DFT results

A neutral Al-on-Sb antisite defect (AlSb) (site 6 of 7) in Ga5Al2Sb7 (R3m) (42-atom cell, from the pure elements) was studied in PBEsol+D3(BJ) (remark: doubtful: it includes the strain energy of another functional's geometry), where its ΔEf equals 1.84 eV.
Experimentally, undoped CuAlTe2 (I-42d) has a band gap of 2.06 eV (approximate). A Na-for-Al substitution (NaAl) in CuAlTe2 (I-42d) (1 in 8) was studied in DFT-HSE06, where its calculated largest energy gap near the Fermi level equals 1.842 eV and its calculated energy gap between occupied and unoccupied states equals 0.000 eV.
Within PBEsol+DMFT, a Fe-for-Co substitution (FeCo) (next to 9 Co and 3 Ni) in Co3Ni (P-6m2) (16.7% Fe) is found to have a largest local d moment surviving at long times in the paramagnet of 1.502 μ_B and an instantaneous d-shell moment (maximum over sites) of 2.255 μ_B.
Within rVV10, W2TiMoS8 (Pmm2) is found to have an electronic density of states near the Fermi level (within about 0.4 eV) of 0.305 states/eV per atom.
K2MgGeS4 (C2) was studied in HISS+SOC, where its electron band mass equals 0.37 m₀.
Within DFT-HSE06, an AuAg2Sn(100) slab (I-4m2) (4.3 Å film) is found to have a calculated energy gap of 0.00 eV.
Br substituting for O (4-fold site) in T′-La2CuO4 (I4/mmm) (5% Br) was studied in DFT-PBEsol, where its electronic density of states near the Fermi level (within about 0.4 eV) equals 0.129 states/eV per atom.
ZrTi2Pt2NiGe3 (Cm) was studied in DFT-HSE06, where its enthalpy of mixing ΔH_mix from the Imm2 end members Ti3Pt2NiGe3 and Zr3Pt2NiGe3 equals 15.95 meV per atom.
a CuGeO3(010) slab (P21/c) (13.5 Å film) was studied in PBEsol+DMFT, where its largest local d moment surviving at long times in the paramagnet equals 0.876 μ_B and its instantaneous d-shell moment (maximum over sites) equals 0.950 μ_B.
Within DD-PBE0, a neutral O vacancy (next to 1 H and 1 S) in H2ZnSO5 (C2/c) (36-atom cell) is found to have a calculated largest energy gap near the Fermi level of 7.440 eV and a calculated energy gap between occupied and unoccupied states of 7.440 eV.
a La6Co2N(110) slab (C2/m) (14.9 Å film) was studied in DFT-PBEsol, where its electron work function equals 2.58 eV.
Within r²SCAN+SOC, Ti7WCu8 (Amm2) is found to have an electronic density of states near the Fermi level (within about 0.4 eV) of 0.585 states/eV per atom.
InGa5P2As4 (Pmm2) was studied in AK13, where its calculated largest energy gap near the Fermi level equals 1.449 eV and its calculated energy gap between occupied and unoccupied states equals 1.449 eV.
Te substituting for Se (next to 3 Cd and 3 Mg) in MgCd2SSe2 (P3m1) (1 in 18) was studied in DFT-r2SCAN, where its unit cell dimension a equals 3.928 Å, its lattice constant c equals 9.638 Å, its mean dopant–neighbour distance over the 6 closest atoms equals 2.906 Å and its relative change in volume per atom equals 0.982 %.
Within r²SCAN+rVV10, a Hf-for-Zr substitution (HfZr) in ZrW2O8 (Pmn21) (1 in 4) is found to have a ΔE_sub of -0.23 eV.
Within rev-vdW-DF2, CeNi2Si2 (I4/mmm) is found to have an electronic density of states near the Fermi level (within about 0.4 eV) of 1.815 states/eV per atom.
BaSrZn6In (P3m1) was studied in r²SCAN+SOC, where its calculated energy gap equals 0.00 eV.
Within HSEsol, a thin film exposing the (110) face of W2IrRh (about 8 Å thick, with Ni for the outermost Rh) is found to have an electron work function of 4.67 eV.
a TiNb2Ru3(110) slab (P4/mmm) (6.4 Å film) was studied in DFT-r2SCAN, where its surface energy per unit area equals 2.40 J m-2.
Within r²SCAN+rVV10, Zn substituting for Al (next to 5 Al, 8 Cu and 1 Zr) in ZrCu7Al5 (Cm) (1 in 10) is found to have an electronic density of states near the Fermi level (within about 0.4 eV) of 0.289 states/eV per atom.
a SrHN(001) slab (Cmcm) (10.8 Å film) was studied in optB88-vdW, where its CBM depth below vacuum equals 1.66 eV.
Ni substituting for Pt in Nb2Mn3Pt (P63/mmc) (1 in 6) was studied in DFT-PBEsol, where its ΔE_sub equals 0.71 eV.
YAu2Al4Si (P4/nmm) was studied in DFT (LDA), where its electronic density of states near the Fermi level (within about 0.4 eV) equals 0.236 states/eV per atom.
Within PBEsol+DMFT, FePd9Ag2 (P4/mmm) is found to have a largest local d moment surviving at long times in the paramagnet of 3.117 μ_B and an instantaneous d-shell moment (maximum over sites) of 3.217 μ_B.
Ti4Ta3MoC6 (P1) was studied in PET-MAD-S 1.6 (machine-learned potential), where its heat of formation equals -0.82 eV atom⁻¹.
Within r²SCAN+rVV10, GaI2 (C2) is found to have a heat of formation of -0.73 eV atom⁻¹.
A neutral Ag-on-Al antisite in Ag5Al (P4/mmm) (24-atom cell) was studied in r²SCAN+D3(BJ)-ATM, where its electronic density of states near the Fermi level (within about 0.4 eV) equals 0.282 states/eV per atom.
The (10-10) surface of ZrNi2Sn (P63/mmc) (11.0 Å film) was studied in DFT (LDA), where its electron work function equals 3.93 eV.
Within AM05, the (010) surface of Y3Co2Sn3 (C2/m) (8.6 Å film) is found to have an electronic density of states near the Fermi level (within about 0.2 eV) of 0.913 states/eV per atom.
Within DFT-PBEsol, Pt5Cu4 (I4/mmm) is found to have a volume of 13.6 Å3/atom.
Within GFN1-xTB (tight binding), a P-for-S substitution (PS) (site 2 of 4) in a sheet of TaMo3S4Se4 (1 in 12) is found to have an electronic density of states near the Fermi level (within about 0.4 eV) of 0.514 states/eV per atom.
BaGdO2 (C2/m) was studied in DFT-HSE06, where its net magnetization equals 1.76 Bohr magnetons per atom.